When a Ga atom (neighbours O at 1.80, 1.80, 1.86 and 1.97 Å; nearest metal Zn at 2.96 Å; 2.42 Å from the defect) at interstitial H (charge +1; as a hydroxyl; nearest metals Ga at 2.4 Å, In at 2.6 Å, Zn at 2.8 Å, Ga at 3.2 Å and Zn at 3.3 Å) in underdense amorphous InGaZnO4 of density 4.75 g/cm³ is calculated with DFT (r2SCAN) (remark: such values missed their lab check; a learned potential made the glass), the NQCC C_Q for Ga-71 is 27.1 MHz and the EFG asymmetry parameter η is 0.42.